Simulation summary

monoclinic Pb2Cu(AsO4)2 (#12) by r²SCAN shifted to the HSE06 gap => onset of direct absorption at 1 per μm 3.96 eV, calculated onset above band gap 0.10 eV, onset of direct absorption at 10 per μm 3.96 eV, direct absorption at 589 nm 0.00 per μm, efficiency of an ideal solar cell 0.5 μm thick by direct absorption 0.0 %
orthorhombic KAuO2 (#47) by r²SCAN shifted to the HSE06 gap => onset of direct absorption at 1 per μm 4.08 eV, calculated onset above band gap 1.20 eV, onset of direct absorption at 10 per μm 4.39 eV, direct absorption at 589 nm 0.00 per μm, efficiency of an ideal solar cell 0.5 μm thick by direct absorption 0.3 %
Rb2B10O14(OH)4·H2O (P-1) by r²SCAN shifted to the HSE06 gap => onset of direct absorption at 1 per μm 8.21 eV, calculated onset above band gap 0.48 eV, onset of direct absorption at 10 per μm 8.75 eV, direct absorption at 589 nm 0.00 per μm, efficiency of an ideal solar cell 0.5 μm thick by direct absorption 0.0 %
orthorhombic Ba3H5Cl (#63) by r²SCAN shifted to the HSE06 gap => onset of direct absorption at 1 per μm 3.81 eV, calculated onset above band gap 0.43 eV, onset of direct absorption at 10 per μm 4.17 eV, direct absorption at 589 nm 0.00 per μm, efficiency of an ideal solar cell 0.5 μm thick by direct absorption 0.4 %
rhombohedral Li2TcBr6 (#148) by r²SCAN+rVV10 shifted to the HSE06 gap => onset of direct absorption at 1 per μm 2.80 eV, calculated onset above band gap 0.07 eV, onset of direct absorption at 10 per μm 2.96 eV, direct absorption at 589 nm 0.00 per μm, efficiency of an ideal solar cell 0.5 μm thick by direct absorption 7.0 %
orthorhombic Li4IBrCl2 (#31) by r²SCAN+rVV10 shifted to the HSE06 gap => onset of direct absorption at 1 per μm 6.09 eV, calculated onset above band gap 0.22 eV, onset of direct absorption at 10 per μm 6.79 eV, direct absorption at 589 nm 0.00 per μm, efficiency of an ideal solar cell 0.5 μm thick by direct absorption 0.0 %
TlSrLaBr6 (P-31c) by r²SCAN+rVV10 shifted to the HSE06 gap => onset of direct absorption at 1 per μm 4.97 eV, calculated onset above band gap 0.41 eV, onset of direct absorption at 10 per μm 5.25 eV, direct absorption at 589 nm 0.00 per μm, efficiency of an ideal solar cell 0.5 μm thick by direct absorption 0.0 %
Na2NiGaF7 (Imma) by r²SCAN+U shifted to the HSE06 gap => onset of direct absorption at 1 per μm 6.44 eV, calculated onset above band gap 0.52 eV, onset of direct absorption at 10 per μm 8.25 eV, direct absorption at 589 nm 0.00 per μm, efficiency of an ideal solar cell 0.5 μm thick by direct absorption 0.0 %
orthorhombic Ba2CrF6 (#64) by r²SCAN+U shifted to the HSE06 gap => onset of direct absorption at 1 per μm 4.18 eV, calculated onset above band gap 0.08 eV, onset of direct absorption at 10 per μm 4.23 eV, direct absorption at 589 nm 0.00 per μm, efficiency of an ideal solar cell 0.5 μm thick by direct absorption 0.0 %
monoclinic ScSnF5 (#15) by r²SCAN shifted to the HSE06 gap => onset of direct absorption at 1 per μm 4.84 eV, calculated onset above band gap 0.03 eV, onset of direct absorption at 10 per μm 5.00 eV, direct absorption at 589 nm 0.00 per μm, efficiency of an ideal solar cell 0.5 μm thick by direct absorption 0.0 %
tetragonal CsSbCl4F2 (#84) by r²SCAN+rVV10 shifted to the HSE06 gap => onset of direct absorption at 1 per μm 4.29 eV, calculated onset above band gap 0.60 eV, onset of direct absorption at 10 per μm 4.91 eV, direct absorption at 589 nm 0.00 per μm, efficiency of an ideal solar cell 0.5 μm thick by direct absorption 0.0 %
hexagonal BaSnGe3O9 (#188) by r²SCAN shifted to the HSE06 gap => onset of direct absorption at 1 per μm 5.60 eV, calculated onset above band gap 0.72 eV, onset of direct absorption at 10 per μm 6.05 eV, direct absorption at 589 nm 0.00 per μm, efficiency of an ideal solar cell 0.5 μm thick by direct absorption 0.0 %
trigonal NaTmMgCl6 (#163) by r²SCAN+rVV10 shifted to the HSE06 gap (remark: 4f levels left out) => onset of direct absorption at 1 per μm 6.83 eV, calculated onset above band gap 0.12 eV, onset of direct absorption at 10 per μm 7.05 eV, direct absorption at 589 nm 0.00 per μm, efficiency of an ideal solar cell 0.5 μm thick by direct absorption 0.0 %
orthorhombic LaNbO4 (#36) by r²SCAN shifted to the HSE06 gap => onset of direct absorption at 1 per μm 4.67 eV, calculated onset above band gap 0.25 eV, onset of direct absorption at 10 per μm 5.09 eV, direct absorption at 589 nm 0.00 per μm, efficiency of an ideal solar cell 0.5 μm thick by direct absorption 0.0 %
monoclinic Ga2S3 (Cc) by r²SCAN shifted to the HSE06 gap => onset of direct absorption at 1 per μm 3.21 eV, calculated onset above band gap 0.13 eV, onset of direct absorption at 10 per μm 3.88 eV, direct absorption at 589 nm 0.00 per μm, efficiency of an ideal solar cell 0.5 μm thick by direct absorption 2.8 %
monoclinic Sr2RhF7 (#14) by r²SCAN shifted to the HSE06 gap => onset of direct absorption at 1 per μm 4.64 eV, calculated onset above band gap 0.11 eV, onset of direct absorption at 10 per μm 7.54 eV, direct absorption at 589 nm 0.00 per μm, efficiency of an ideal solar cell 0.5 μm thick by direct absorption 0.0 %
monoclinic Tl2ZrBr2Cl4 (#12) by r²SCAN+rVV10 shifted to the HSE06 gap => onset of direct absorption at 1 per μm 4.14 eV, calculated onset above band gap 0.21 eV, onset of direct absorption at 10 per μm 4.40 eV, direct absorption at 589 nm 0.00 per μm, efficiency of an ideal solar cell 0.5 μm thick by direct absorption 0.0 %
monoclinic C17H13ClO2 (#4) by r²SCAN+rVV10 shifted to the HSE06 gap => onset of direct absorption at 1 per μm 4.25 eV, calculated onset above band gap 0.05 eV, onset of direct absorption at 10 per μm 4.26 eV, direct absorption at 589 nm 0.00 per μm, efficiency of an ideal solar cell 0.5 μm thick by direct absorption 0.0 %
monoclinic AlP2O6F (#15) by r²SCAN shifted to the HSE06 gap => onset of direct absorption at 1 per μm 8.73 eV, calculated onset above band gap 0.97 eV, onset of direct absorption at 10 per μm 9.69 eV, direct absorption at 589 nm 0.00 per μm, efficiency of an ideal solar cell 0.5 μm thick by direct absorption 0.0 %
C12H14I2N2O8 (P-1) by r²SCAN+rVV10 shifted to the HSE06 gap => onset of direct absorption at 1 per μm 4.69 eV, calculated onset above band gap 0.07 eV, onset of direct absorption at 10 per μm 4.94 eV, direct absorption at 589 nm 0.00 per μm, efficiency of an ideal solar cell 0.5 μm thick by direct absorption 0.0 %
triclinic SrB4O6F2 (#2) by r²SCAN shifted to the HSE06 gap => onset of direct absorption at 1 per μm 8.44 eV, calculated onset above band gap 0.67 eV, onset of direct absorption at 10 per μm 9.19 eV, direct absorption at 589 nm 0.00 per μm, efficiency of an ideal solar cell 0.5 μm thick by direct absorption 0.0 %
monoclinic CsRbSiS3 (#12) by r²SCAN+rVV10 shifted to the HSE06 gap => onset of direct absorption at 1 per μm 4.44 eV, calculated onset above band gap 0.45 eV, onset of direct absorption at 10 per μm 4.94 eV, direct absorption at 589 nm 0.00 per μm, efficiency of an ideal solar cell 0.5 μm thick by direct absorption 0.0 %
C3H5ClN2O (P21/c) by r²SCAN+rVV10 shifted to the HSE06 gap => onset of direct absorption at 1 per μm 5.89 eV, calculated onset above band gap 0.22 eV, onset of direct absorption at 10 per μm 5.98 eV, direct absorption at 589 nm 0.00 per μm, efficiency of an ideal solar cell 0.5 μm thick by direct absorption 0.0 %
Cs3Pb2PaO6 (P-3m1) by r²SCAN shifted to the HSE06 gap => onset of direct absorption at 1 per μm 3.74 eV, calculated onset above band gap 0.05 eV, onset of direct absorption at 10 per μm 3.97 eV, direct absorption at 589 nm 0.00 per μm, efficiency of an ideal solar cell 0.5 μm thick by direct absorption 0.4 %